Compound	Symmetry	Case	Theory	Result
tetragonal TiHfN2S	#107	-1% biaxial strain in the (001) plane	PET-OMAD-S (machine-learned potential)	lowest optical phonon frequency at Γ (imaginary shown as negative) 52.20 cm^-1
monoclinic VTiC	#8	-	PET-OMAD-S (machine-learned potential)	lowest optical phonon frequency at Γ (imaginary shown as negative) 167.9 cm^-1
tetragonal HgCd4SeTe4	#82	+2.4% uniaxial strain along [110]	PET-MAD-S 1.6 (machine-learned potential)	lowest optical phonon frequency at Γ (imaginary shown as negative) 32.40 cm^-1
trigonal Pt4S2Se5Te	#156	+1% biaxial strain in the (0001) plane	rVV10	lowest optical phonon frequency at Γ (imaginary shown as negative) 23.71 cm^-1
cubic VGaO4	#216	-	PET-OMat-S+D3(BJ) (machine-learned potential)	lowest optical phonon frequency at Γ (imaginary shown as negative) -53.51 cm^-1
tetragonal V3NbPt4	#139	-	DFT (PBEsol)	lowest optical phonon frequency at Γ (imaginary shown as negative) 71.75 cm^-1
cubic Mg6NPAs2	#225	-	GAM	lowest optical phonon frequency at Γ (imaginary shown as negative) -87.92 cm^-1
3R-TaS2	R3m	-	HSE06+D3(BJ)	lowest optical phonon frequency at Γ (imaginary shown as negative) 248.5 cm^-1
sinoite (Si2N2O)	-	-	r2SCAN meta-GGA	lowest optical phonon frequency at Γ (imaginary shown as negative) 184.4 cm^-1; lattice thermal conductivity at 300 K, averaged over x, y and z 92.35 W/(m·K); average lattice thermal conductivity of the isotopically pure crystal at 300 K 93.97 W/(m·K)
Y2NiZn	Amm2	-	HISS	lowest optical phonon frequency at Γ (imaginary shown as negative) 74.91 cm^-1
trigonal Hf3Si5C8	#156	-	DFT (PBEsol)	lowest optical phonon frequency at Γ (imaginary shown as negative) -25.55 cm^-1
tetragonal MnNb4	#87	+3% biaxial strain in the (001) plane, other dimensions held	DFT (PBEsol)	lowest optical phonon frequency at Γ (imaginary shown as negative) 144.3 cm^-1